First-principles data

crystal & space group & system & functional & result \\
\hline
MgHg2ZnTe4 & P-4m2 & -0.5% uniaxial strain along [001] & DFT (r2SCAN) & m$_{h}$* (harmonic average over directions) 0.163 m_0; E$_{strain}$ 0.068 meV per atom; uniaxial stress (+ tensile, − compressive) -0.131 GPa \\
hexagonal yttrium oxide & P$\bar{3}$m1, trigonal & -2% uniaxial deformation along [11$\bar{2}$0] & GLLB-SC & m$_{h}$* (harmonic average over directions) 1.135 m_0 \\